Simulation summary

GGA-PBE gives tetragonal Zn₂MgAs₂P₄ (space group P4̄2m) (remark: doubtful: the cell and its end members may not have kept one structure) an excess enthalpy over a mechanical mixture of P4̄3m Mg₃As₂P₄ and P4̄3m Zn₃As₂P₄ of 1.595 meV per atom.